Simulation summary

Calculations on lattice diffusion of Y in Rh with RPBE (remark: the same calculation in r2SCAN missed its lab check) yield an activation energy for migration of the Y–vacancy pair on Rh sites of 1.66 eV.